Computed values

Fe₄Al₃ in I4/mmm, #139, +1.5% uniaxial deformation along [001] / GGA-PBEsol / lowest zone-center optical phonon frequency (negative if imaginary) 127.6 cm⁻¹
HfPd₂Au in I4/mmm, #139 / r²SCAN / lowest zone-center optical phonon frequency (negative if imaginary) 100.3 cm⁻¹
D022 TaAl3 in I4/mmm, -1.5% biaxial strain in the (100) plane / r²SCAN / lowest zone-center optical phonon frequency (negative if imaginary) 172.1 cm⁻¹
LaAsO₄ in I4₁/amd, #141 / GGA-PBEsol / lowest zone-center optical phonon frequency (negative if imaginary) 84.56 cm⁻¹ / Tr(κL)/3 at 300 K 8.420 W m-1 K-1 / lattice thermal conductivity perpendicular to the c axis at 300 K 7.367 W m-1 K-1 / κL,c(300 K) 10.53 W m-1 K-1 / orientation-averaged phonon thermal conductivity at 300 K for isotopically pure material 8.427 W m-1 K-1